Computed values

Within r2SCAN meta-GGA, Ta on the Al site at the Σ3 (112)[1-10] symmetric tilt grain boundary of CsCl-type RuAl (boundary loaded with 1.15 solute atoms per nm²) is found to have a minimum Ta-Ru distance of 2.59 Å, a minimum Ta-Al distance of 3.02 Å, a Q_Bader of solute Ta of 1.37 e and an extra boundary-normal displacement of the grains compared with the clean boundary (positive = expansion) of 0.04 Å.